{"compound": "Ta2Ti2Ir3Rh", "space_group": "#69", "method": "PBEsol", "DOS within ~0.2 eV of EF [states/eV per atom]": 0.944, "arithmetic mean of the Voigt and Reuss shear moduli [GPa]": 86.32, "VRH-averaged elastic modulus E [GPa]": 233.4, "Poisson's ratio from the Hill-averaged bulk and shear moduli": 0.352, "polycrystalline longitudinal sound velocity [km/s]": 4.922, "transverse sound velocity vt of the polycrystalline aggregate [km/s]": 2.351}
{"compound": "Ag2HgGeS2TeSe", "space_group": "P1", "method": "r²SCAN", "min. optical phonon freq. at Γ (imag. as negative) [cm⁻¹]": 20.44}
{"compound": "LiSnAs", "space_group": "#166", "method": "r2SCAN+rVV10", "min. optical phonon freq. at Γ (imag. as negative) [cm⁻¹]": 60.96}
{"compound": "LaRhSi3", "space_group": "#107", "method": "PBEsol", "E_f [eV atom⁻¹]": -0.91}
{"compound": "V2MoO8", "space_group": "#35", "system": "-2.25% uniaxial strain along [010]", "method": "r²SCAN", "remark": "without LO-TO splitting", "highest Γ-point phonon frequency [cm⁻¹]": 1028}
{"compound": "Ta5Mo3", "space_group": "#123", "method": "r²SCAN", "lattice parameter along the a axis [Å]": 3.228, "cell length c [Å]": 13.03, "calculated density [g/cm3]": 14.59, "average distance from each atom to its closest neighbor [Å]": 2.767}
{"compound": "YZrIr2Al", "space_group": "I-4m2", "system": "+2.4% uniaxial strain along [001], other dimensions held", "method": "r²SCAN", "DOS within ~0.2 eV of EF [states/eV per atom]": 0.683, "strain energy Es [meV/atom]": 8.168, "uniaxial stress (+ tensile, − compressive) [GPa]": 5.249}
{"compound": "zinc blende beryllium selenide", "method": "evGW0@PBEsol", "calculated E_gap [eV]": 3.66, "experiment": "band gap 4.2 eV"}
{"compound": "TiInSi", "space_group": "#63", "method": "r²SCAN", "DOS within ~0.2 eV of EF [states/eV per atom]": 0.442, "intraband plasma frequency ωp (isotropic average) [eV]": 4.301, "direction-averaged ρλ [10⁻¹⁶ Ω m²]": 16.03}
{"compound": "Ag6Zn", "space_group": "#12", "method": "rev-vdW-DF2", "remark": "doubtful: it includes the strain energy of another functional's geometry", "E_f [eV atom⁻¹]": -0.02}
{"compound": "AgNb3O8", "space_group": "#15", "method": "MACE-MPA-0 (machine-learned potential)", "remark": "without LO-TO splitting", "highest Γ-point phonon frequency [cm⁻¹]": 844}
{"compound": "Ge9C", "space_group": "#160", "system": "-1.6% uniaxial strain along [0001]", "method": "PET-OMAD-S (machine-learned potential)", "min. optical phonon freq. at Γ (imag. as negative) [cm⁻¹]": 43.36}
{"compound": "trilithium nitride (Li3N)", "space_group": "#221", "system": "+3% uniaxial strain along [001]", "method": "PET-MAD-S 1.6+D3(BJ) (machine-learned potential)", "lattice thermal conductivity at 300 K, averaged over x, y and z [W/m-K]": 23.71, "κL (⊥ c, 300 K) [W/m-K]": 23.97, "lattice thermal conductivity κL along c at 300 K [W/m-K]": 23.19, "mean κ_lat of the monoisotopic crystal at T = 300 K [W/m-K]": 25.15}
{"compound": "SnGeSi4", "space_group": "P3m1", "system": "at 1 GPa", "method": "HSE06", "calculated minimum direct band gap [eV]": 0.939}
{"compound": "B2NP", "space_group": "#115", "method": "vdW-DF2", "transverse sound velocity vt of the polycrystalline aggregate [km/s]": 7.850, "Debye characteristic temperature from elastic data [K]": 1234}
{"compound": "Li2ZnGeTe4", "space_group": "#121", "method": "PBEsol+D3(BJ)", "conduction-band effective mass [m_e]": 0.22}
{"compound": "Ca2La2Ru", "space_group": "#123", "method": "PET-OMat-S (machine-learned potential)", "V/N [Å³ per atom]": 35.7}
{"compound": "K3RbBeP2", "space_group": "R3m", "method": "r²SCAN", "V/N [Å³ per atom]": 33.2}
{"compound": "Mg3In2", "space_group": "P-3m1", "method": "HSEsol+SOC", "remark": "doubtful", "DOS within ~0.2 eV of EF [states/eV per atom]": 0.347}
{"compound": "Zn3CdSb8", "space_group": "#1", "method": "PBEsol", "frequency of the highest optical mode at Γ in the computed cell [cm⁻¹]": 207.1, "mixing energy relative to ZnSb2 and CdSb2 in the Pna21 structure [meV/atom]": 4.864}
{"compound": "BiSc2AlN4", "space_group": "#47", "method": "SevenNet-0 (machine-learned potential)", "K0 [GPa]": 216}
{"compound": "SnIn2Se2Te2", "space_group": "#160", "method": "rVV10", "V/N [Å³ per atom]": 29.8}
{"compound": "Mn3HgTe4", "space_group": "#1", "system": "+3% uniaxial strain along [010]", "method": "PBEsol", "V/N [Å³ per atom]": 30.4}
{"compound": "WRu2Ni", "space_group": "#123", "method": "r²SCAN", "min. optical phonon freq. at Γ (imag. as negative) [cm⁻¹]": 113.5}
{"compound": "Ca4B2O6BrCl", "space_group": "#156", "method": "r2SCAN+D3(BJ)-ATM", "conduction-band effective mass [m_e]": 0.54}
{"compound": "Sc2InAl2N5", "space_group": "#166", "method": "LDA", "remark": "doubtful: it includes the strain energy of another functional's geometry", "E_f [eV atom⁻¹]": -1.49}
{"compound": "Mn4GaAl", "space_group": "#65", "method": "PET-OMat-S (machine-learned potential)", "min. optical phonon freq. at Γ (imag. as negative) [cm⁻¹]": 203.9}
{"compound": "Cu3Zn", "space_group": "#194", "method": "LDA", "V/N [Å³ per atom]": 11.4}
{"compound": "TiCuB", "space_group": "#63", "system": "-2.25% biaxial strain in the (001) plane", "method": "PBEsol", "V/N [Å³ per atom]": 10.3}
{"compound": "LiInSeS", "space_group": "I212121", "method": "PBEsol", "min. optical phonon freq. at Γ (imag. as negative) [cm⁻¹]": 70.42}
{"compound": "AuAlS2", "space_group": "#166", "system": "-1% biaxial strain in the (0001) plane", "method": "r²SCAN", "V/N [Å³ per atom]": 19.0}
{"compound": "Ta6SeS", "space_group": "#200", "method": "SevenNet-l3i5 (machine-learned potential)", "arithmetic mean of the Voigt and Reuss shear moduli [GPa]": 53.54, "VRH-averaged elastic modulus E [GPa]": 148.6, "frequency of the highest optical mode at Γ in the computed cell [cm⁻¹]": 202.2, "Poisson's ratio from the Hill-averaged bulk and shear moduli": 0.387, "polycrystalline longitudinal sound velocity [km/s]": 4.464, "transverse sound velocity vt of the polycrystalline aggregate [km/s]": 1.914}